DFT results

According to PBEsol, Ag on Si's site in 4H-SiC (P63mc) (4H polytype, hexagonal (h) Si site, charge -1, 2 unpaired electrons) (remark: rough, as its electronic state depends on the k-points; the force constants are rough; sensitive to a small gap between the defect's levels) has a stretching force constant between Ag and C (the 2 nearest C) of 7.4 eV/Å² and a stretching force constant between Ag and C (the 3rd to 4th nearest C) of 6.9 eV/Å².
According to RPBE//rev-vdW-DF2, the cleavage of CH3CH2I* into CH3CHI* and H* on the (0001) face of ruthenium predosed with 1.9 chd per square nanometre (1.59 nm² cell, chd: 1,3-cyclohexadiene) (remark: only an estimate, as no saddle converged; the clean surface's cell may differ in width; the clean surface's value is doubtful; further bonds break past the saddle; the top lies below the separated reactants or products) has an energy of the transition state less that on the clean surface, both relative to the gas of 0.75 eV.
According to HSE06 at r²SCAN's lattice, Ga on Ge's site next to Si on Ge's site in rutile GeO2 (P42/mnm) (charge -1, C2v symmetry, atom: the defect's Si, with 6 O as neighbours) has a single-atom (Einstein) wavenumber (stiffest axis, with all other atoms held) of 582 cm-1.
At the optB88-vdW//rev-vdW-DF2 level, the reaction 2 Ni(acac)2(g) + 7 Al(C2H5)3(g) → Ni2Al3(s) + 4 Al(C2H5)2(acac)(g) + 13 C2H4(g) + 13/2 H2(g) (acac: acetylacetonate) (remark: this method missed its lab check, putting depositions too far uphill) shows an electronic reaction energy of -0.72 eV, a reaction free energy with each gas at 1 bar (200 °C) of -10.97 eV, a reaction free energy with each gas at 1 bar (300 °C) of -12.75 eV and a reaction free energy with each gas at 1 bar (400 °C) of -14.51 eV.
According to transition-state theory with Eckart tunneling on r²SCAN-D4//ωB97X-D3(BJ), the gas-phase protolysis Ti(N(CH3)2)3Cp + HCOOH → Ti(N(CH3)2)3(HCOO) + CpH (remark: the same calculation in ωB97M-V missed its lab check on rates; part of the path wasn't followed, so the barrier may be higher) has a log10 of the rate constant in cm³ molecule⁻¹ s⁻¹ (100 °C, high-pressure limit) of -21.0, a log10 of the rate constant in cm³ molecule⁻¹ s⁻¹ (200 °C, high-pressure limit) of -19.9, a log10 of the rate constant in cm³ molecule⁻¹ s⁻¹ (300 °C, high-pressure limit) of -19.0 and a log10 of the rate constant in cm³ molecule⁻¹ s⁻¹ (400 °C, high-pressure limit) of -18.4.
At the PBEsol level, the band of the O-H stretch of OH bonded to Hf and Si (one mode per cell) at the reacting site after the step O-Hf(OMe)3* → O-HfH(OMe)2* + H2C=O (earlier: Hf(OMe)4 monomer binds at O-H and loses OMe as MeOH) on hydroxylated α-cristobalite SiO2(101) (single silanols, 4.9 OH/nm²) (computational cell 1.6 nm² in area) (remark: such values missed their lab check in r2SCAN+rVV10; another conformer than in r2SCAN+rVV10; the product may have lower forms) shows a harmonic wavenumber of 3560 cm-1.
According to HSE06, Mg on S's site in free-standing monolayer 2H-MoS2 (remark: such sites, shapes and spins missed their lab check) has a net spin moment (charge +2) of 0.0 μB, a distance from the Mg atom to its nearest neighbour, S (charge +2) of 2.55 Å, a Bader charge of the Mg atom (charge +2) of 1.57 e, a net spin moment (charge +1) of 1 μB, a distance from the Mg atom to its nearest neighbour, S (charge +1) of 2.62 Å and a Bader charge of the Mg atom (charge +1) of 1.55 e.
According to HSE06 ΔSCF on r²SCAN geometries, a Ga atom (with a share of the trapped electrons; neighbours O at 1.91, 1.93 and 1.96 Å; nearest metal Zn at 2.37 Å; 2.37 Å from the defect) at an O vacancy holding one H (charge -1; as H on metal; the missing O was bonded to 2 Ga and 1 Zn; nearest metals Zn at 1.8 Å, Ga at 1.8 Å, Ga at 2.4 Å, Ga at 3.0 Å and Ga at 3.2 Å) in Ga-Zn-O in the amorphous phase (Ga:Zn at. ratio 2:1) (remark: not checked against measurements; a learned potential made the glass; it may ionize in a larger cell; metals trap two of the electrons; without the cell's charged background, about 0.2 eV higher per unit of positive charge) has a core-level Ga 2p binding-energy shift (relative to its element's mean in the defect-free film) of -1.19 eV.
At the r²SCAN with a full core hole level, an O atom (neighbours Zn at 1.87 Å (which has 4 O), Zn at 1.91 Å (4 O), Zn at 1.92 Å (4 O)) in amorphous oxide with a metal composition of In:Ga:Zn = 1:3:6 (pristine, quenched model 7, 1 eV broadening, energies calibrated against the measured ZnO peak) (remark: such values missed their lab check; a learned potential made the glass) shows a peak energy of the O K-edge absorption (5th of 6 peaks) of 543.5 eV and a peak energy of the O K-edge absorption (6th of 6 peaks) of 545.6 eV.
At the r2SCAN level, heavily tin-doped InN (P63mc, 6.25% of the indium replaced, 2.0×10²¹ dopant atoms/cm³) (periodically repeated neutral dopants, lattice constants fixed at the undoped r2SCAN values) (remark: not checked against measurements) shows a mean linear lattice strain if the cell were freed of 0.131 %, a lattice strain along c if the cell were freed of 0.311 %, a lattice strain perpendicular to c if the cell were freed of 0.041 % and a linear lattice strain per dopant density of 0.66 Å³.
According to r²SCAN+rVV10, a neutral As atom on N's site in H-covered GaN(0001) surface (fractional H surface coverage 0.75, slab supercell with 1.05 nm² surface area per side) has a Bader charge of the As atom (in the second atomic layer) of -0.86 e and a Bader charge of the As atom (in the sixth atomic layer) of -1.02 e.
According to r2SCAN, an O atom (bonded to 1 In and 2 Ga; 3.69 Å from the defect) at an O vacancy holding one H (charge +1; as H on metal; the missing O was bonded to 2 Ga and 1 Zn; nearest metals Ga at 1.8 Å, Zn at 2.0 Å, Ga at 2.8 Å, Zn at 3.3 Å and Ga at 3.5 Å) in amorphous oxide with a metal composition of In:Ga:Zn = 1:3:2 (remark: not checked against measurements; a learned potential made the glass; includes a lasting rearrangement of the glass; without the cell's charged background, about 0.2 eV higher per unit of positive charge; with the core hole its sign may differ) has an initial-state O 1s binding-energy shift (relative to its element's mean in the defect-free film) of 0.02 eV and an initial-state O 1s binding-energy shift (relative to the same atom without the defect) of 0.06 eV.
At the optB88-vdW//rev-vdW-DF2 level, SiH2I2(a) → SiHI2(a) + H(a) on Si-terminated TaSi2(10-12) predosed to a coverage of 9.2 Cl atoms/nm² (slab area 1.53 × 10⁻¹⁴ cm² per cell) (remark: the same calculation in rev-vdW-DF2 missed its lab check on clean surfaces' barriers; the layer has a lower arrangement that the search missed; the surface itself rearranges; counts from the reactant's rearranged layer; the top may be too high, as its layer is in a higher form than the reactant's; may include a further rebuilding of the surface; the layer is metastable; it binds differently on the clean surface; the clean surface's value is doubtful) shows an energy of the transition state less that on the clean surface, both relative to the gas of 2.50 eV.
According to RPBE-D3//r²SCAN+rVV10, W(NtBu)2(NMe2)2 adsorbed on Si(111), with one Cl on each top Si atom (non-dissociative adsorption, θ = 0.65 nm⁻²) (remark: not checked against measurements; the gap nearly closes, so it's sensitive to the cell and method) has an adsorption energy (negative if bound) of -0.61 eV.
According to ωB97M-V//r²SCAN+rVV10, the ligand transfer F* + Si(CH3)4 → CH3* + SiF(CH3)3, which hands CH3 to a top Li atom (originally bonded to 5 F) on (100) LiF surface (periodic surface cell, 1.18 nm² in area) (remark: not checked against measurements; includes a rearrangement after desorption) has a desorption energy of the gaseous product of -0.68 eV.
According to r²SCAN+rVV10, the reaction Si-O + HBr → Si-Br + H-O of one molecule with one Si-O bond in a-SiOₓ (x = 1.75, Si40O70 model) (at one 1.63 Å bond picked as typical, with the attacked Si bonded to 3 O and 1 Si, and the leaving O to 2 Si at an angle of 147° to the bond, at the transition state) (remark: the glass is a bond-switching model; the attacked bond doesn't fully break; a higher saddle may lie on the way) has a Bader charge of the attacked Si of 2.21 e, a Bader charge of the leaving O of -1.54 e, a Bader charge of the molecule's Br of -0.53 e and a Bader charge of the transferred H of 0.48 e.